Computed values

| Crystal | Symmetry | System | Functional | Remark | Surface formation energy [J/m^2] |
|---|---|---|---|---|---|
| orthorhombic AlW₂ intermetallic | Fmmm, orthorhombic | (001) slab, 19.6 Å thick | BLYP | doubtful: it includes the strain energy of another functional's geometry | 2.82 |